CuMgSb in Pnma by r2SCAN (remark: without scattering by electrons; metallic, and in good metals electrons carry most of the heat; the lattice part leaves out scattering by electrons, so may be too high) => κL along a at 300 K (BTE, r2SCAN) 0.68 W/(m K), b-axis κl at T = 300 K obtained by solving the BTE with the r²SCAN functional 0.80 W/(m K), κph ∥ c (300 K, BTE, r2SCAN) 0.73 W/(m K), average lattice thermal conductivity κL at 300 K without isotope scattering (Boltzmann transport equation, r2SCAN) 0.74 W/(m K), κL along the highest-κ direction at 300 K (r2SCAN, BTE) 0.80 W/(m K)
OsSbTe in P21/c by r²SCAN+rVV10 => κL along a at 300 K (BTE, r2SCAN) 21.75 W/(m K), b-axis κl at T = 300 K obtained by solving the BTE with the r²SCAN functional 22.22 W/(m K), κph ∥ c (300 K, BTE, r2SCAN) 23.54 W/(m K), MFP below which phonons contribute 50% of κ_lat at 300 K (r²SCAN, BTE) 98.3 nm, average lattice thermal conductivity κL at 300 K without isotope scattering (Boltzmann transport equation, r2SCAN) 23.46 W/(m K), four-phonon contribution to the total scattering rate of heat-carrying phonons at 300 K (BTE, r2SCAN) 3.4 %
wurtzite-stannite CZGS in Pmn21 by r2SCAN => κL along a at 300 K (BTE, r2SCAN) 8.85 W/(m K), b-axis κl at T = 300 K obtained by solving the BTE with the r²SCAN functional 7.66 W/(m K), κph ∥ c (300 K, BTE, r2SCAN) 9.23 W/(m K), MFP below which phonons contribute 50% of κ_lat at 300 K (r²SCAN, BTE) 175.6 nm, average lattice thermal conductivity κL at 300 K without isotope scattering (Boltzmann transport equation, r2SCAN) 8.67 W/(m K), four-phonon contribution to the total scattering rate of heat-carrying phonons at 300 K (BTE, r2SCAN) 13.0 %
Y4SeS5 in C2/m by r2SCAN => κL along a at 300 K (BTE, r2SCAN) 3.44 W/(m K), b-axis κl at T = 300 K obtained by solving the BTE with the r²SCAN functional 6.61 W/(m K), κph ∥ c (300 K, BTE, r2SCAN) 1.97 W/(m K), MFP below which phonons contribute 50% of κ_lat at 300 K (r²SCAN, BTE) 23.8 nm, average lattice thermal conductivity κL at 300 K without isotope scattering (Boltzmann transport equation, r2SCAN) 3.90 W/(m K), four-phonon contribution to the total scattering rate of heat-carrying phonons at 300 K (BTE, r2SCAN) 6.0 %
Cd4Se3S in Pmn21 by r²SCAN+rVV10 => κL along a at 300 K (BTE, r2SCAN) 4.41 W/(m K), b-axis κl at T = 300 K obtained by solving the BTE with the r²SCAN functional 4.63 W/(m K), κph ∥ c (300 K, BTE, r2SCAN) 4.96 W/(m K), MFP below which phonons contribute 50% of κ_lat at 300 K (r²SCAN, BTE) 152.2 nm, average lattice thermal conductivity κL at 300 K without isotope scattering (Boltzmann transport equation, r2SCAN) 4.74 W/(m K), four-phonon contribution to the total scattering rate of heat-carrying phonons at 300 K (BTE, r2SCAN) 40.0 %
PbLi2GeO4 in I-42m by r2SCAN => κL along a at 300 K (BTE, r2SCAN) 2.71 W/(m K), b-axis κl at T = 300 K obtained by solving the BTE with the r²SCAN functional 2.71 W/(m K), κph ∥ c (300 K, BTE, r2SCAN) 1.92 W/(m K), MFP below which phonons contribute 50% of κ_lat at 300 K (r²SCAN, BTE) 4.3 nm, average lattice thermal conductivity κL at 300 K without isotope scattering (Boltzmann transport equation, r2SCAN) 2.46 W/(m K), four-phonon contribution to the total scattering rate of heat-carrying phonons at 300 K (BTE, r2SCAN) 12.5 %
LiAlTe2 in I-42d by r²SCAN+rVV10 => κL along a at 300 K (BTE, r2SCAN) 5.65 W/(m K), b-axis κl at T = 300 K obtained by solving the BTE with the r²SCAN functional 5.65 W/(m K), κph ∥ c (300 K, BTE, r2SCAN) 7.60 W/(m K), MFP below which phonons contribute 50% of κ_lat at 300 K (r²SCAN, BTE) 78.8 nm, average lattice thermal conductivity κL at 300 K without isotope scattering (Boltzmann transport equation, r2SCAN) 6.57 W/(m K), four-phonon contribution to the total scattering rate of heat-carrying phonons at 300 K (BTE, r2SCAN) 15.2 %
HfMoN2 in Pnma by r2SCAN (remark: without scattering by electrons; metallic, and in good metals electrons carry most of the heat; the lattice part leaves out scattering by electrons, so may be too high) => κL along a at 300 K (BTE, r2SCAN) 9.58 W/(m K), b-axis κl at T = 300 K obtained by solving the BTE with the r²SCAN functional 22.09 W/(m K), κph ∥ c (300 K, BTE, r2SCAN) 9.83 W/(m K), average lattice thermal conductivity κL at 300 K without isotope scattering (Boltzmann transport equation, r2SCAN) 14.70 W/(m K), κL along the highest-κ direction at 300 K (r2SCAN, BTE) 22.09 W/(m K)
AgCuTiTe3 in C2/m by r²SCAN+rVV10 => κL along a at 300 K (BTE, r2SCAN) 1.28 W/(m K), b-axis κl at T = 300 K obtained by solving the BTE with the r²SCAN functional 2.16 W/(m K), κph ∥ c (300 K, BTE, r2SCAN) 1.71 W/(m K), MFP below which phonons contribute 50% of κ_lat at 300 K (r²SCAN, BTE) 52.2 nm, average lattice thermal conductivity κL at 300 K without isotope scattering (Boltzmann transport equation, r2SCAN) 1.74 W/(m K), four-phonon contribution to the total scattering rate of heat-carrying phonons at 300 K (BTE, r2SCAN) 9.0 %
Th6PtC4 in Cmcm by r²SCAN+rVV10 (remark: without scattering by electrons; metallic, and in good metals electrons carry most of the heat; the lattice part leaves out scattering by electrons, so may be too high) => κL along a at 300 K (BTE, r2SCAN) 4.67 W/(m K), b-axis κl at T = 300 K obtained by solving the BTE with the r²SCAN functional 2.62 W/(m K), κph ∥ c (300 K, BTE, r2SCAN) 2.28 W/(m K), average lattice thermal conductivity κL at 300 K without isotope scattering (Boltzmann transport equation, r2SCAN) 3.19 W/(m K), κL along the highest-κ direction at 300 K (r2SCAN, BTE) 4.67 W/(m K)
alpha-lithium hexahydroaluminate by r2SCAN => κL along a at 300 K (BTE, r2SCAN) 6.94 W/(m K), b-axis κl at T = 300 K obtained by solving the BTE with the r²SCAN functional 6.94 W/(m K), κph ∥ c (300 K, BTE, r2SCAN) 6.95 W/(m K), MFP below which phonons contribute 50% of κ_lat at 300 K (r²SCAN, BTE) 28.2 nm, average lattice thermal conductivity κL at 300 K without isotope scattering (Boltzmann transport equation, r2SCAN) 6.99 W/(m K), four-phonon contribution to the total scattering rate of heat-carrying phonons at 300 K (BTE, r2SCAN) 7.5 %
CsAgNpS3 in Cmcm by r²SCAN+rVV10 (remark: without scattering by spins) => κL along a at 300 K (BTE, r2SCAN) 3.91 W/(m K), b-axis κl at T = 300 K obtained by solving the BTE with the r²SCAN functional 1.01 W/(m K), κph ∥ c (300 K, BTE, r2SCAN) 2.80 W/(m K), average lattice thermal conductivity κL at 300 K without isotope scattering (Boltzmann transport equation, r2SCAN) 2.59 W/(m K), κL along the highest-κ direction at 300 K (r2SCAN, BTE) 3.91 W/(m K)
Ta4SrO11 in P6322 by r2SCAN => κL along a at 300 K (BTE, r2SCAN) 1.74 W/(m K), b-axis κl at T = 300 K obtained by solving the BTE with the r²SCAN functional 1.74 W/(m K), κph ∥ c (300 K, BTE, r2SCAN) 3.09 W/(m K), MFP below which phonons contribute 50% of κ_lat at 300 K (r²SCAN, BTE) 9.3 nm, average lattice thermal conductivity κL at 300 K without isotope scattering (Boltzmann transport equation, r2SCAN) 2.23 W/(m K), four-phonon contribution to the total scattering rate of heat-carrying phonons at 300 K (BTE, r2SCAN) 21.8 %
SnBeAg2Se4 in I-42m by r²SCAN+rVV10 => κL along a at 300 K (BTE, r2SCAN) 1.05 W/(m K), b-axis κl at T = 300 K obtained by solving the BTE with the r²SCAN functional 1.05 W/(m K), κph ∥ c (300 K, BTE, r2SCAN) 0.67 W/(m K), MFP below which phonons contribute 50% of κ_lat at 300 K (r²SCAN, BTE) 6.4 nm, average lattice thermal conductivity κL at 300 K without isotope scattering (Boltzmann transport equation, r2SCAN) 0.93 W/(m K), four-phonon contribution to the total scattering rate of heat-carrying phonons at 300 K (BTE, r2SCAN) 30.0 %
SnZnAg2Te4 in I-4 by r²SCAN+rVV10 => κL along a at 300 K (BTE, r2SCAN) 1.48 W/(m K), b-axis κl at T = 300 K obtained by solving the BTE with the r²SCAN functional 1.48 W/(m K), κph ∥ c (300 K, BTE, r2SCAN) 1.41 W/(m K), MFP below which phonons contribute 50% of κ_lat at 300 K (r²SCAN, BTE) 63.4 nm, average lattice thermal conductivity κL at 300 K without isotope scattering (Boltzmann transport equation, r2SCAN) 1.46 W/(m K), four-phonon contribution to the total scattering rate of heat-carrying phonons at 300 K (BTE, r2SCAN) 29.6 %
Ti4CaO9 in P4/n by r2SCAN => κL along a at 300 K (BTE, r2SCAN) 6.16 W/(m K), b-axis κl at T = 300 K obtained by solving the BTE with the r²SCAN functional 6.16 W/(m K), κph ∥ c (300 K, BTE, r2SCAN) 4.08 W/(m K), MFP below which phonons contribute 50% of κ_lat at 300 K (r²SCAN, BTE) 22.4 nm, average lattice thermal conductivity κL at 300 K without isotope scattering (Boltzmann transport equation, r2SCAN) 5.52 W/(m K), four-phonon contribution to the total scattering rate of heat-carrying phonons at 300 K (BTE, r2SCAN) 4.8 %